Computed values

| compound | space group | system | method | remark | result |
|---|---|---|---|---|---|
| SrPb4SeS4 | Imm2, no. 44 | - | PBEsol | - | formation enthalpy -0.88 eV per atom |
| LaRh2GaGe | I4mm | - | PBEsol | - | room-temperature resistivity 23.3 uOhm cm |
| Hg6SeTe5 | P3m1 | - | PBEsol | - | average volume per atom 33.6 Å3/atom |
| CuAl3P2S2 | P-4m2, no. 115 | - | AK13 | - | directionally averaged hole effective mass (harmonic mean) 1.352 m₀ |
| PtAgBi2 | P-3m1, no. 164 | - | HSEsol | - | average volume per atom 23.7 Å3/atom |
| C2ZnN2S2 | P21/c, no. 14 | - | r2SCAN+D3(BJ) | - | mean distance d_avg of the 2 nearest atoms from the Zn site 1.927 Å |
| Zn2Sn2BiP2As | C2, no. 5 | - | r2SCAN | - | bulk modulus B0 59 GPa |
| HfAgGa2 | P4/mmm, no. 123 | - | HSE06 | - | average volume per atom 17.4 Å3/atom |
| B2 PdCu | - | - | PBEsol | without LO-TO splitting | highest-frequency Γ mode without LO–TO splitting 223 cm-1 |
| Zr2CN | P63/mmc, no. 194 | in the Nb2CN lattice | PBEsol | - | room-temperature resistivity 28.5 uOhm cm |
| SrZnAl2O5 | C2, no. 5 | - | evGW@r2SCAN | - | calculated band gap 5.81 eV |
| NaAl2S3I | Cm | -2.25% biaxial strain in the (001) plane, other dimensions held | mBEEF | doubtful: the cell may not be fully relaxed | strain energy 7.889 meV/atom; mean in-plane stress (negative in compression) -1.885 GPa |
| Ra3Sr3S5O | Cm | - | PET-MAD-S 1.6+D3(BJ) (machine-learned potential) | - | polycrystalline shear wave velocity 2.206 km/s; elastic Debye temperature θD 236.1 K |
| SrSe2 | C2/c, no. 15 | - | vdW-DF3-opt2 | - | average volume per atom 28.5 Å3/atom |
| Zn7S3Te4 | Imm2 | - | Stillinger-Weber (force field) | - | G_VRH 32.41 GPa; Young's modulus (Voigt–Reuss–Hill average) 86.42 GPa; Poisson's ratio from the Hill-averaged bulk and shear moduli 0.333; longitudinal wave speed cL in a polycrystal 5.032 km/s; polycrystalline shear wave velocity 2.516 km/s; elastic Debye temperature θD 288.7 K |
| SnGe5P6 | Cm, no. 8 | - | rVV10 | - | lowest zone-center optical phonon frequency (negative if imaginary) 62.23 cm-1 |
| SnSi3 | P3m1 | -1% uniaxial strain along [0001] | MS2 | - | average volume per atom 23.2 Å3/atom |
| orthorhombic Li2NiO2 | - | - | PET-OMat-S (machine-learned potential) | - | isotropic average of the lattice thermal conductivity tensor at 300 K 17.17 W/mK; mean phonon thermal conductivity κph at 300 K, excluding phonon-isotope scattering 17.78 W/mK |
| ordered Sn0.0625Ge0.75Si0.1875 | P3m1, no. 156 | (0001) plane strained biaxially by +3% | r2SCAN | - | average volume per atom 24.1 Å3/atom |
| Li2YO6I | R-3 | - | SevenNet-0+D3(BJ) (machine-learned potential) | without LO-TO splitting | highest-frequency Γ mode without LO–TO splitting 675 cm-1 |
| MgCuP | F-43m, no. 216 | - | evGW0@r2SCAN | - | calculated smallest direct gap 1.205 eV |
| CaPtAl3 | I4mm, no. 107 | - | PBEsol | - | in-plane ρλ product 11.16 10⁻¹⁶ Ω m²; ρλ along the c-axis 13.11 10⁻¹⁶ Ω m²; Poisson's ratio from the Hill-averaged bulk and shear moduli 0.326; longitudinal wave speed cL in a polycrystal 4.873 km/s; polycrystalline shear wave velocity 2.477 km/s; elastic Debye temperature θD 307.8 K |
| Zr2SiGeO8 | I-4m2, no. 119 | +2% (110) biaxial strain, out-of-plane dimension fixed | PBEsol | - | lowest zone-center optical phonon frequency (negative if imaginary) 142.9 cm-1; mean clamped-ion dielectric constant 4.419; zero-frequency electronic refractive index (directional average) 2.102 |
| CdIn2GeSbAs3 | Cm, no. 8 | ε_[010] = +1.5%, uniaxial | r2SCAN | doubtful: differences from other cells or methods may come from unequal k-meshes, smearings or other settings | lowest zone-center optical phonon frequency (negative if imaginary) 45.42 cm-1 |